## NO adsorption complex on clean Pt(111), not dissociated, surface concentration 0.94E14 cm-2
RPBE results
d_min(N_ads-Pt_surf): 2.09 angstrom